Computed values

| formula | symmetry | system | theory | remark | S (900 K, doping 1e+18 cm⁻³) [μV/K] | S (900 K, doping 1e+19 cm⁻³) [μV/K] | S (900 K, doping 1e+20 cm⁻³) [μV/K] | S (900 K, doping 1e+21 cm⁻³) [μV/K] |
|---|---|---|---|---|---|---|---|---|
| BaAlTaO5 | C2/c | electrons | HSE06+SOC | - | -787 | -589 | -390 | -190 |
| Cu2MgSnTe4 | I-4, #82 | mobile holes (h⁺) | r2SCAN+SOC | The undoped crystal's own electrons and holes change the coefficient by 10 μV/K or more up to 10¹⁹ per cm³ at 300 K, up to 10²⁰ at 600 K and up to 10²⁰ at 900 K, and the second set's often at heavier doping and lower temperature too. Those values, of which some even have their sign reversed, hang on the gap, and on giving electrons and holes the same relaxation time. r2SCAN usually makes a gap too narrow. HSE06 gives these bands a gap of 0.54 eV | -38 | -16 | 140 | 105 |
| Sr2NF (strontium nitride fluoride) | Fd-3m, #227 | mobile holes (h⁺) | r2SCAN+SOC | The holes are so heavy that they may hop rather than move in bands, which the calculation assumes | 954 | 764 | 566 | 369 |
| SiO2 | P6322 | holes | r2SCAN+SOC | - | 830 | 632 | 434 | 236 |